Computed values

| Crystal | Space group | Case | Method | Electron band mass [mₑ] |
|---|---|---|---|---|
| indium gallium aluminum phosphide In3Ga4AlP8 | Pm | [100]–[010] shear strain: +4.5% | LDA | 0.11 |
| gallium indium nitride Ga4In3N7 | R3m | - | HSEsol | 0.24 |
| potassium lanthanum telluride KLaTe4 | P4/nbm | - | MGGAC | 0.61 |
| C22H18B2 | P21/c | external pressure of 8 GPa | HSE06+D3 | 1.21 |